First-principles data

ordered LiIn₀.₅Al₀.₅Si [I4̄2d]
functional: DD-r²SCANH with spin-orbit coupling
energy by which the lowest direct gap exceeds the band gap with the DD-r2SCANH functional: 0.00 eV

W₄Mo₃Te₆S₈ [R3]
functional: DD-r²SCANH with spin-orbit coupling
energy by which the lowest direct gap exceeds the band gap with the DD-r2SCANH functional: 0.12 eV

ordered Ra₂BaHf₂.₅Ti₀.₅O₉ [Amm2]
functional: DD-r²SCANH with spin-orbit coupling
energy by which the lowest direct gap exceeds the band gap with the DD-r2SCANH functional: 0.03 eV

Ca₃CdO₄ [R3̄m]
functional: DD-r²SCANH with spin-orbit coupling
energy by which the lowest direct gap exceeds the band gap with the DD-r2SCANH functional: 0.15 eV